Calculated properties

* Mg3Ni20B6 [Fm-3m, No. 225]: DFT (r2SCAN) formation energy -0.3 eV/atom
* LiInF4 [I4_1/a, No. 88], temperature: 300: Boltzmann equation in PET-MAD, on a structure that the potential relaxed and DFT didn't share of the lattice thermal conductivity that is tunnelling between modes at 300 K by the Boltzmann equation in a learned potential 17.30 %, share of the heat-carrying phonons' scattering that is by four-phonon collisions at 300 K by the Boltzmann equation in a learned potential 7.4 %, free path beyond which half of the heat is carried at 300 K by the Boltzmann equation in a learned potential 12.3 nm, lattice thermal conductivity along a at 300 K by the Boltzmann equation in a learned potential 3.65 W/(m K), lattice thermal conductivity along b at 300 K by the Boltzmann equation in a learned potential 3.65 W/(m K), lattice thermal conductivity along c at 300 K by the Boltzmann equation in a learned potential 3.70 W/(m K)
* Sc2SbTe [R-3m]: r²SCAN+rVV10 density 5.59 g/cm³, energy above competing phases 34 meV/atom, cohesive energy 4.68 eV/atom, states at Fermi level 0.52 per eV per atom
* MnNi2Ge3 [Pnma, No. 62]: DFT (r2SCAN) magnetic moment 0.0 μB/atom